First-principles data

niobium hafnium platinum selenide NbHfPt2Se8 [C2/m] / r2SCAN+rVV10 / average Se-site bond length (3 nearest neighbors) 2.573 angstrom
ordered Hf0.25Ti0.75Se2 [C2/m] / r²SCAN / average Se-site bond length (3 nearest neighbors) 2.576 angstrom